Formula, Space group, Case, Functional, Result, expt.
InGa2N3, "Cmc21, no. 36", -, r2SCAN+rVV10, shear modulus 90 GPa; Young's modulus 231 GPa, -
NiGeTeO6, P312, temperature: 300, Boltzmann equation in r2SCAN+U, "mean width of the phonons, as a share of their frequency, at 300 K by the Boltzmann equation in r2SCAN+U 1.07 %; share of the lattice thermal conductivity that is tunnelling between modes at 300 K by the Boltzmann equation in r2SCAN+U 1.47 %", -
CuZn2AlTe4, "I-42m, no. 121", -, Boltzmann equation in r2SCAN, "share of the lattice thermal conductivity that is tunnelling between modes at 300 K by the Boltzmann equation in r2SCAN 0.90 %; ratio of the best direction's lattice thermal conductivity to the worst's at 300 K by the Boltzmann equation in r2SCAN 1.01; lattice thermal conductivity in its worst direction at 300 K by the Boltzmann equation in r2SCAN 11.22 W/(m K); mean width of the phonons, as a share of their frequency, in r2SCAN at 300 K 1.0 %; mean lattice thermal conductivity at 300 K by the Boltzmann equation in r2SCAN 11.30 W/(m K)", -
La3MoO6, "R-3, no. 148", -, r2SCAN+U, density 6.12 g/cm³; energy above competing phases 45 meV/atom, -
Sr3In2P4, "Pnnm, no. 58", -, DD-r2SCANH with spin-orbit coupling, calculated band gap 1.5 eV, -
Sc2GeO5, "C2/c, no. 15", -, the Bethe-Salpeter equation (on r2SCAN's bands), binding energy of the lowest singlet exciton by the Bethe-Salpeter equation 0.841 eV; height of the lowest singlet exciton above the lowest triplet 73.2 meV; best-polarised oscillator strength of the first bright exciton 1.2 per nm³; total oscillator strength of the first bright exciton 0.40 per nm³; separation of the lowest singlet from the first that isn't dark 0.000 meV; height of the first bright exciton above the lowest singlet 0.000 meV, -
CuGe2As3, Cc, -, DFT-r2SCAN, density 5.46 g/cm³; energy above competing phases -12 meV/atom; cohesive energy 3.44 eV/atom; states at Fermi level 0.03 per eV per atom, -
(131)-oriented BaIn2Te4 surface, "Cccm, no. 66", -, DFT-r2SCAN, surface energy 0.3 J/m², -
LiHgI3, "Cmc21, no. 36", -, HSE06+D3, calculated band gap 2.7 eV, -
Ba8In8O19, "Cm, no. 8", -, DFT-HSE06, calculated band gap 2.6 eV, -
(011)-oriented Y7Cu2Te2 surface, "Imm2, no. 44", -, r2SCAN+rVV10, surface energy 0.9 J/m², -
Cu4GeO4, "P42/n, no. 86", -, DFT-r2SCAN, bulk modulus 87 GPa, -
Ga2AlAs3, "I-4m2, no. 119", -, DFT-HSE06, lattice thermal conductivity in its best direction at 300 K by the Boltzmann equation in HSE06 40.25 W/(m K), -
Al8SiO14, "Cm, no. 8", temperature: 300, DFT-r2SCAN, lattice thermal conductivity in its best direction at 300 K by the Boltzmann equation in r2SCAN 30.46 W/(m K); mean lattice thermal conductivity with one isotope of each element at 300 K by the Boltzmann equation in r2SCAN 16.84 W/(m K); share of the heat-carrying phonons' scattering that is by four-phonon collisions at 300 K by the Boltzmann equation in r2SCAN 5.0 %; free path beyond which half of the heat is carried at 300 K by the Boltzmann equation in r2SCAN 33.6 nm; lattice thermal conductivity along a at 300 K by the Boltzmann equation in r2SCAN 9.61 W/(m K); lattice thermal conductivity along b at 300 K by the Boltzmann equation in r2SCAN 30.46 W/(m K), -
(C4H4N2)(C2I2), "P-1, no. 2", (10-1) slab, r2SCAN+rVV10, surface energy 0.2 J/m², -
barium magnesium tetrafluoride (BaMgF4), "Cmc21, no. 36", -, DFT-r2SCAN, static dielectric constant 11, BaMgF4 (Cmc21): static permittivity 10 (film)